formula & space group & system & method & remark & result \\
\hline
SiCl/t-MoSi2(112), Si-terminated surface & - & slab area 1.24 × 10⁻¹⁴ cm² per cell & rev-vdW-DF2 & - & work function for an areal density of 0.8 adsorbates per nm² 4.76 eV; Δq_Bader per adsorbate (mean, negative for electron gain) at 0.8 nm⁻² -0.15 e; work function for an areal density of 9.7 adsorbates per nm² 5.54 eV; Δq_Bader per adsorbate (mean, negative for electron gain) at 9.7 nm⁻² -0.03 e \\
Rh(111) with an adatom & - & reaction Rh(HCOO)2* → Rh(HCOO)2(g) at the added Rh atom (originally bonded to 3 Rh), 1.55 nm² cell & r2SCAN+rVV10 & not checked against measurements; its electronic state is in doubt; r2SCAN+rVV10's magnetism here may be an artefact & energy required for desorption of the etch product 3.85 eV \\
(110) face of molybdenum with a half monolayer of atomic oxygen adsorbed in threefold hollow positions (2×1 periodicity) & - & reaction RuO4 → RuO3* + O*, A = 1.12 nm², P = 10 Pa & transition-state theory on r2SCAN+rVV10 & this method missed its lab check on sticking probabilities; a higher saddle may lie on the way; other bonds change too & log10(k_−1/s⁻¹) for the reverse step at 250 °C 11.2 \\
amorphous In-Ga-Zn oxide (In:Ga:Zn = 5:1:6) & - & O atom (bonded to 2 In and 2 Zn; 2.91 Å from the defect) at interstitial H (charge -1; as H on metal; nearest metals Zn at 1.7 Å, Zn at 1.7 Å, Ga at 2.8 Å, Zn at 3.0 Å and In at 3.1 Å) & r2SCAN & not checked against measurements; a learned potential made the glass; usually not the lowest form at this charge; without the cell's charged background, about 0.2 eV higher per unit of positive charge; with the core hole its sign may differ & O 1s binding energy shift without final-state effects, relative to the O average in the defect-free film 0.06 eV; O 1s binding energy shift without final-state effects, relative to the same atom in the absence of the defect 0.22 eV \\
reaction [SbF(OH)3]⁻ + HF ⇌ [SbF2(OH)2]⁻ + H2O in aqueous solution & - & - & LC-ωPBE-D3(BJ)/SMD//B3LYP-D4 with no outer waters & not checked against measurements, and ωB97M-V/SMD's mean absolute error on binding constants is 8.1 log units & base-10 logarithm of the equilibrium constant at 25 °C 10.3 \\
gallium zinc oxide (amorphous, 1 Ga per 1 Zn) & - & O atom (bonded to 2 Ga and 1 Zn; 2.60 Å from the defect) at an O vacancy holding one H (charge +1; as H on metal; the missing O was bonded to 2 Ga and 2 Zn; nearest metals Ga at 1.8 Å, Zn at 2.0 Å, Ga at 2.5 Å, Zn at 2.7 Å and Zn at 2.9 Å) & HSE06 on r2SCAN geometries & such values missed their lab check; a learned potential made the glass & ¹⁷O C_Q 5.26 MHz \\
rock-salt-structured MgO with Mg-site Be substitution (4 in 16 f.u.) & - & one quasi-random cell, (111) film at +2% biaxial strain, space group P1, pseudocubic axes a ≤ b ≤ c, single domain at 0 K and fixed strain & r2SCAN+rVV10 with PBEsol's Born charges and ε∞ & this method missed its lab check; for one orientation of the dopants; r2SCAN+rVV10 misses the rise in permittivity seen in real (Be,Mg)O films & mean static relative permittivity 10.1; zero-frequency dielectric constant for E ⊥ film plane 9.63; static dielectric tensor component εaa 9.77; static permittivity in the b direction 10.2; εc(0) 10.4 \\
originally adsorbate-free amorphous InGaZnO4 following oxygen-to-chlorine exchange (7.7 O removed per nm², 2 Cl added per O removed) & - & removal of one surface atom as GaCl3(g), periodic surface cell, 1.16 nm² in area & HSE06//r2SCAN+rVV10 & not checked against measurements; a rebuilt layer, which a real surface needn't reach; an upper bound; one patch of a glass that a learned potential made & E_removal (easiest site found, any ligands from the surface) 1.00 eV \\
conversion of RhF2* + H* to RhF* + HF* on the Si-terminated (011) slab of RhSi in the MnP structure (unit cell with b < a < c) & - & - & harmonic transition-state theory on RPBE//rev-vdW-DF2 & a bond is so stretched that an adsorbate may be little more than its pieces; the saddle is only one stage's, and another may be higher; DFT didn't follow the whole path; a reactant or product has no intact minimum & log₁₀(k_−1/s⁻¹), reverse step, per site with θ = 1 for each reacting adsorbate, T = 300 °C 7.1 \\
4H-SiC & P63mc & interstitial H next to interstitial N, 4H polytype, charge +1, spin 1/2, about Cs symmetry, nucleus: Si with 1 N at 1.75 Å and 3 C at 1.84 to 1.88 Å, 1.75 Å from the atom with the most spin & HSE06 & the isotropic part lacks core polarization & eigenvalue of A(²⁹Si) closest to zero 17.2 MHz; intermediate-magnitude principal value of the ²⁹Si hyperfine tensor 17.3 MHz; ²⁹Si A-tensor eigenvalue of greatest magnitude 18.2 MHz \\
amorphous In-Ga-Zn oxide (In:Ga:Zn = 2:1:1) & - & O atom (bonded to 1 In and 2 Ga; 1.68 Å from the defect) at an O vacancy holding two H (charge +2; as one H on metal and a hydroxyl; the missing O was bonded to 1 In, 1 Ga and 2 Zn; nearest metals In at 1.8 Å, Zn at 2.0 Å, Zn at 2.2 Å, Ga at 2.4 Å and Zn at 3.6 Å) & HSE06 on r2SCAN geometries & such values missed their lab check; a learned potential made the glass & ¹⁷O C_Q -3.77 MHz \\
clean Cu(111) surface & - & inhibitor layer of 1-hexyne (bound by BuCCH → C6H9* + ½ H2), 1.48 nm² of surface per supercell & r2SCAN+rVV10 & this method missed its lab check on layers' densities and losses & stepwise reaction energy per added molecule for a coverage increase from 4 to 4.7 molecules/nm² -0.90 eV; stepwise reaction energy per added molecule for a coverage increase from 4.7 to 5.4 molecules/nm² -0.98 eV; stepwise reaction energy per added molecule for a coverage increase from 5.4 to 6.1 molecules/nm² -1.42 eV; stepwise reaction energy per added molecule for a coverage increase from 6.1 to 6.7 molecules/nm² 0.71 eV \\
B-Ta2O5 & - & substitutional Pb on the Ta site & G₀W₀@r2SCAN + r2SCAN relaxation energies & spin-orbit coupling matters here, and is left out; the host's gap is unsure; the carriers probably lie mostly on the host's atoms; not converged with the cell's size; not checked against measurements & (-/3-) transition level above the valence band 3.26 eV \\
alpha-quartz SiO2 & No. 154 & substitutional C on the Si site, charge 0, C2 symmetry, local vibrational mode: the 2nd highest of 6, in a phonon gap & r2SCAN & - & angle between the c axis and the displacement of the defect C atom 89 degrees \\
charge-compensated Mg-doped tetragonal HfO2 (P42/nmc) with Mg on 3.12% of cation sites and vacancies on 1.56% of O sites & - & in-plane lattice fixed to the polar phase's (111) plane at -1% biaxial strain, most stable orientation of this phase, one Hf31MgO63 special quasirandom structure & r2SCAN+rVV10 & the tetragonal cell is distorted, and is tetragonal only on average & crystal density 10.351 g/cm3; effective polar-mode frequency 235 1/cm \\
adsorbed CoH(PF3)4 on CoAl(110) (mixed Al/Co termination, PF3 precoverage 1.9 nm⁻²) & - & slab area 1.6 × 10⁻¹⁴ cm² per cell & r2SCAN+rVV10//rev-vdW-DF2 & the same calculation in rev-vdW-DF2 missed its lab check on clean surfaces; the slab's lower magnetic state isn't used & chemisorption or physisorption energy (negative if bound) -0.84 eV; change in E_ads with respect to the pristine surface (positive = less strongly bound) -0.22 eV \\